{"formula": "Ag7GeS6", "sg": "P2_13, #198", "case": "temperature: 690, phases: crystal", "xc": "r2SCAN meta-GGA", "volume of the crystal at 690 K from ab initio molecular dynamics [Å^3/atom]": 21.49}